Computed values

rev-vdW-DF2 run on the reaction CFO* → CO* + F* on Ir(111) finished: C-F distance in the transition state (breaking bond) = 1.49 Å, magnitude of the transition state's imaginary frequency (rigid slab) = 69 cm-1, net Bader charge on the adsorbate in the transition state = -0.39 e, zero-point correction to the forward barrier = -0.04 eV
rev-vdW-DF2 run on CF2C(O)CHC(CF2)O(ads) → CF2C(O)CHC(CF)O(ads) + F(ads) on the Cu(111) surface finished: C-F distance in the transition state (breaking bond) = 2.38 Å, magnitude of the transition state's imaginary frequency (rigid slab) = 111 cm-1, net Bader charge on the adsorbate in the transition state = -1.67 e, zero-point correction to the forward barrier = -0.07 eV
rev-vdW-DF2 run on CF* → C* + F* on Rh(111) finished: C-F distance in the transition state (breaking bond) = 1.92 Å, magnitude of the transition state's imaginary frequency (rigid slab) = 215 cm-1, net Bader charge on the adsorbate in the transition state = -0.72 e, zero-point correction to the forward barrier = -0.05 eV
rev-vdW-DF2 run on the reaction CH3F* → CH3* + F* on Si-terminated PtSi(011) (axes b < a < c) finished: C-F distance in the transition state (breaking bond) = 1.82 Å, magnitude of the transition state's imaginary frequency (rigid slab) = 420 cm-1, net Bader charge on the adsorbate in the transition state = -0.34 e, zero-point correction to the forward barrier = -0.08 eV
rev-vdW-DF2 run on dissociation of adsorbed CF3CCHC(CF2)O into CF2CCHC(CF2)O* and F* on Al-terminated θ-CuAl2(001) (remark: the barrier may be far too high, as the path may not begin at the reactant's lowest pose) finished: C-F distance in the transition state (breaking bond) = 1.52 Å, magnitude of the transition state's imaginary frequency (rigid slab) = 92 cm-1, net Bader charge on the adsorbate in the transition state = -3.14 e, zero-point correction to the forward barrier = 0.03 eV
rev-vdW-DF2 run on CH3F* → CH3* + F* step on ruthenium/silicon-terminated CsCl-type RuSi(110) finished: C-F distance in the transition state (breaking bond) = 1.94 Å, magnitude of the transition state's imaginary frequency (rigid slab) = 468 cm-1, net Bader charge on the adsorbate in the transition state = -0.44 e, zero-point correction to the forward barrier = -0.11 eV
rev-vdW-DF2 run on the reaction CH3F* → CH3* + F* on Mo(321) finished: C-F distance in the transition state (breaking bond) = 1.67 Å, magnitude of the transition state's imaginary frequency (rigid slab) = 479 cm-1, net Bader charge on the adsorbate in the transition state = -0.32 e, zero-point correction to the forward barrier = -0.10 eV